Computed values

According to r²SCAN, an O atom (of a hydroxyl; neighbours Ga at 1.97 Å (which has 5 O), In at 2.22 Å (6 O), In at 2.48 Å (6 O); H at 0.978 Å; 0.98 Å from the defect) at an O vacancy holding two H (charge +2; as one H on metal and a hydroxyl; the missing O was bonded to 2 In and 2 Zn; nearest metals Zn at 1.7 Å, Zn at 1.9 Å, In at 2.9 Å, In at 3.4 Å and Ga at 3.5 Å) in non-crystalline InGaZnO4 formed by cooling at 270 kelvin per picosecond (remark: such values missed their lab check; a learned potential made the glass; includes a lasting rearrangement of the glass) has a quadrupole coupling C_Q of ¹⁷O of -5.62 MHz and a field-gradient asymmetry η of 0.32.